## La4Ba (101) [I4/mmm, #139], 3.7 Å film
r²SCAN results
D(E) averaged from about 0.2 eV below to about 0.2 eV above E_F: 2.105 states/eV per atom

## NiInSb (110) [F-43m, #216], 10.9 Å film
optB86b-vdW results
D(E) averaged from about 0.2 eV below to about 0.2 eV above E_F: 0.426 states/eV per atom

## Ta2Pt [I4/mmm], (101) surface, 13.7 Å film
r²SCAN results
D(E) averaged from about 0.2 eV below to about 0.2 eV above E_F: 0.743 states/eV per atom

## InZnCaBa (110) [F-43m, #216], 5.5 Å film
PBEsol results
D(E) averaged from about 0.2 eV below to about 0.2 eV above E_F: 0.926 states/eV per atom